At the LAK on r2SCAN geometries level, an H atom (neighbours Ga at 1.66 Å (which has 3 O), In at 1.98 Å (5 O); nearest O at 2.63 and 2.69 Å) at an O vacancy holding two H (charge 0; as two H on metals; the missing O was bonded to 2 In and 1 Ga; nearest metals Ga at 1.9 Å, In at 2.0 Å, In at 2.5 Å, Zn at 3.1 Å and Ga at 3.4 Å) in amorphous InGaZnO4 quenched at 3 K/ps (remark: such values missed their lab check, which had only other elements; a learned potential made the glass) shows a quadrupole coupling C_Q of ²H of 0.071 MHz and a field-gradient asymmetry η of 0.32.